Formula & System & Theory & Remark & Energy of the transition state less that on the clean surface, both relative to the gas [eV] \\
\hline
reaction Ru(C2H5)Cp(CO)2* → Ru(C2H5)Cp(CO)* + CO* on Ru(10-15) precovered with 1.8 (Cp) per nm² & 1.69 nm² surface supercell & rev-vdW-DF2 & this method missed its lab check on clean surfaces' barriers; it binds differently on the clean surface & 0.08 \\